L12 ZrAl3 (Pm-3m): theory against experiment

Lattice constant a. Calculations give 4.102 Å with DFT-PBE, 4.085 Å with DFT-r2SCAN and 4.071 Å with DFT-PBEsol. Measurements give 4.05 Å (L1_2, precipitate in Al-Li alloys).